Calculated properties

RuF₄ + F⁺ + 2e⁻ channel in the electron ionization of gas-phase RuF₅ / ωB97M-V//ωB97X-D3(BJ) (remark: not checked against measurements) / Eth (thermochemical, 0 K): 19.91 eV
the gas-phase dissociative ionization e⁻ + AlCl2(NH3) → AlCl2⁺ + NH3 + 2 e⁻ / PBE0-D3(BJ)//ωB97X-D3(BJ) (remark: not checked against measurements) / Eth (thermochemical, 0 K): 9.13 eV